First-principles data

Compound, System, Functional, Remark, Distance of closest approach at 1000 eV [Å], Distance of closest approach at 3000 eV [Å]
pair of neutral Sc and Cs atoms in vacuum, "head-on impact, CM-frame energies, lowest electronic state obtained", scalar-relativistic r2SCAN, not checked against measurements, 0.613, 0.4264